Simulation summary

When a sheet of WMoTe4 (space group Cmm2) (3 layers) is calculated with MS1, the ionization potential is 4.87 eV. When TlLi$_{2}$Cl$_{3}$ (space group Immm, No. 71) is calculated with DFT (LDA), the electron effective mass is 0.56 m_e. We ran SG4 on Ni substituting for Cu in YCu6O8Cl (space group Fm-3m) (1 in 12) and found that its density of states within about 0.4 eV of the Fermi level is 0.513 states/eV per atom. We ran r²SCAN+D3(BJ) on a sheet of VSiTe (space group P4/nmm) (1 layer) and found that its calculated band gap is 0.00 eV. When the (10$\bar{1}$1) surface plane of Zn$_{2}$Pt$_{3}$ (space group R$\bar{3}$m, No. 166) (t$_{film}$ = 9.7 Å) is calculated with DFT-r2SCAN, the mean distance to the nearest neighbour is 2.536 Å, the distance between the film's outermost nuclei is 9.228 Å and the shortest distance between two atoms is 2.495 Å. When WCrB (space group Pnma) is calculated with r²SCAN+rVV10, the density of states within about 0.4 eV of the Fermi level is 0.609 states/eV per atom. When $\mathrm{In_{Ge}}$ (site 1 of 6) in SnGe$_{3}$Si (space group Cm, No. 8) (1/18 substitution) is calculated with vdW-DF3-opt2 (remark: doubtful: it includes the strain energy of another functional's geometry), the substitution energy is 0.54 eV. When $\mathrm{Ga_{Zn}}$ in Mn$_{2}$ZnTe$_{4}$ (space group I4$_{1}$/amd, No. 141) (1/4 substitution) is calculated with PBEsol+DMFT, the largest lasting moment of a d shell in the paramagnet is 3.948 μB and the largest instantaneous moment of a d shell is 4.050 μB. When a neutral Zn vacancy (site 1 of 2) in CdHg4Zn3Te8 (space group Cmm2) (32-atom cell) is calculated with TM, the calculated widest gap near the Fermi level is 0.431 eV and the calculated gap between filled and empty levels is 0.000 eV. We ran DFT-HSE06 on the (110) surface plane of In$_{5}$Rh$_{4}$Ir (space group P4/mmm, No. 123) (t$_{film}$ = 8.8 Å) and found that its calculated band gap is 0.00 eV. When the (11$\bar{2}$0) surface plane of V$_{3}$TiC$_{2}$P$_{2}$ (space group P3m1, No. 156) (t$_{film}$ = 6.1 Å) is calculated with HSEsol, the calculated band gap is 0.00 eV. When Al$_{5}$Cu$_{2}$Ni$_{2}$Co (space group P4mm, No. 99) is calculated with DFT-r2SCAN, the lattice constant a is 2.884 Å and the lattice constant c is 14.60 Å. We ran DFT-PBEsol on $\mathrm{Sb_{Te}}$ (next to 1 Ag and 2 In) in In$_{5}$AgTe$_{8}$ (space group P$\bar{4}$2m, No. 111) (1/16 substitution) and found that its substitution energy is 0.93 eV. We ran SOGGA on Zn$_{6}$AuAgIr (space group Cm, No. 8) and found that its density of states within about 0.4 eV of the Fermi level is 0.263 states/eV per atom. We ran DFT-HSE06 on Ru$_{4}$V$_{3}$Sc (space group P4/mmm, No. 123) and found that its density of states within about 0.4 eV of the Fermi level is 0.783 states/eV per atom. We ran DFT-PBEsol on CuAg (space group P4/nmm, No. 129) and found that its calculated band gap is 0.00 eV. When neutral $\mathrm{Br_{i}}$ in RbCs$_{3}$Br$_{4}$ (space group I4/mmm, No. 139) (supercell of 32 atoms) is calculated with DFT-PBEsol, the net spin moment of the cell is 1 μB and the largest spin moment on one atom is 0.433 μB. When Heusler Rh$_{2}$MnSi is calculated with PBEsol+DMFT, the largest lasting moment of a d shell in the paramagnet is 3.825 μB and the largest instantaneous moment of a d shell is 3.939 μB. We ran WC on neutral $\mathrm{Va_{Sn}}$ (site 3 of 3) in Sn$_{4}$InPd$_{3}$La$_{2}$ (space group P$\bar{4}$m2, No. 115) (supercell of 30 atoms) and found that its density of states within about 0.4 eV of the Fermi level is 0.501 states/eV per atom. We ran optB88-vdW on the (100) surface plane of PtZr$_{2}$Ge$_{2}$ (space group P4/mbm, No. 127) (t$_{film}$ = 9.8 Å) (remark: doubtful: it includes the strain energy of another functional's geometry) and found that its surface energy is 1.56 J/m2. When neutral $\mathrm{Va_{In}}$ (site 1 of 6) in AlIn$_{6}$P$_{5}$Sb$_{2}$ (space group P1, No. 1) (supercell of 28 atoms) is calculated with MS0, the calculated gap between filled and empty levels is 0.000 eV. When neutral $\mathrm{Mg_{i}}$ in CuSc$_{2}$Mg$_{2}$ (space group I4/mmm, No. 139) (vs. pure elements, 25 atoms/cell) is calculated with DFT-r2SCAN, the formation energy is 2.14 eV. When $\mathrm{Sb_{Ta}}$ (site 4 of 4) in a sheet of WTa$_{4}$Se$_{10}$ (1/8 substitution) is calculated with DFT-HSE06 (remark: doubtful: it includes the strain energy of another functional's geometry), the substitution energy is 3.73 eV. When $\mathrm{B_{S}}$ in SO$_{3}$ (space group P2$_{1}$/c, No. 14) (1/8 substitution) is calculated with HISS, the calculated widest gap near the Fermi level is 3.765 eV, the calculated gap between filled and empty levels is 3.584 eV, the net spin moment of the cell is 3 μB and the largest spin moment on one atom is 1.121 μB.